Computed values

DFT-r2SCAN run on ZrCrB2 (Amm2) finished: C_abs/V of a small sphere in water (400–700 nm) = 13 μm²/μm³, C_abs/V of a small sphere in water (700–1350 nm) = 3.5 μm²/μm³
r2SCAN+rVV10 shifted to the HSE06 gap run on orthorhombic CaB2Se6 (Cmce) finished: computed blueshift of the absorption onset from the bandgap = 0.39 eV, photon energy hν at the 10 per micron onset of direct absorption = 2.97 eV, α_dir(589 nm) = 0.00 per μm, ideal PCE at 0.5 μm absorber thickness (direct transitions only) = 10.6 %
DFT-r2SCAN run on Y4ScS7 (Cm) finished: partial DOS of Y 4d states at EF per eV and Y atom = 0.21, partial DOS of Sc 3d states at EF per eV and Sc atom = 0.37, partial DOS of S 3p states at EF per eV and S atom = 0.020
DFT-r2SCAN run on Cu5AlSi (Cmcm) finished: E_f = -0.05 eV atom⁻¹
r2SCAN+rVV10 run on trigonal HoSrNaBr6 (P-31c) finished: shortest Ho–Br bond length = 2.78 angstrom, shortest Na–Br bond length = 2.99 angstrom, shortest Sr–Br bond length = 3.03 angstrom
r2SCAN+rVV10 run on tetragonal HgAg2SiSe4 (I-42m) finished: barycentre of the filled part of the Se 4p band referenced to the valence band edge Ev = -3.05 eV
DFT-r2SCAN run on hexagonal Hf3N (P6322) finished: DOS at EF with SOC = 0.25 per eV per atom, cohesive energy Ec including the spin-orbit interaction = 6.77 eV atom⁻¹
DFT-r2SCAN run on orthorhombic PtZr2 (Pnma) finished: partial DOS of Zr 4d states at EF per eV and Zr atom = 0.97, partial DOS of Pt 5d states at EF per eV and Pt atom = 0.21
r2SCAN+U run on tetragonal AlFeMgO4 (P4122) finished: average Mg Bader charge = 1.75 e, average Fe Bader charge = 1.86 e, average Al Bader charge = 2.59 e, average O Bader charge = -1.55 e
r2SCAN+rVV10 run on monoclinic GaZnTlCl4 (P21/m) finished: E_hull = 65 meV per atom, energy of cohesion = 2.95 eV atom⁻¹, mass density = 4.29 g/cm3, ΔEf with SOC = -1.160 eV atom⁻¹
DFT-r2SCAN run on cubic PdTe2 (Pa-3) finished: electric field gradient Vzz at Pd = 0.17 ×10²¹ V/m², ηQ(Pd) = 0.00, Pd NQCC (absolute value) = 2.78 MHz, highest Pd NQR frequency = 0.835 MHz, electric field gradient Vzz at Te = 21.3 ×10²¹ V/m², ηQ(Te) = 0.00
DFT-r2SCAN run on rhombohedral SrInB2O6 (R-3) finished: elastic stiffness constant C15 = -12.3 GPa
DFT-HSE06 run on rhombohedral EuRbF3 (R-3c) finished: computed direct band gap = 1.65 eV
DFT-r2SCAN run on tetragonal Ag8Cr (I4/mmm) finished: average interband ε₂ between 800 and 2500 nm = 45
r2SCAN shifted to the HSE06 gap run on tetragonal MnPr2BaS5 (I4/mcm) (remark: 4f levels left out) finished: computed blueshift of the absorption onset from the bandgap = 0.32 eV, photon energy hν at the 10 per micron onset of direct absorption = 3.20 eV, α_dir(589 nm) = 0.00 per μm, ideal PCE at 0.5 μm absorber thickness (direct transitions only) = 14.0 %
DFT-r2SCAN run on tetragonal Ra3Tl2O6 (I4/mmm) finished: ρλ product along the least favorable axis = 699 ×10⁻¹⁶ Ω m²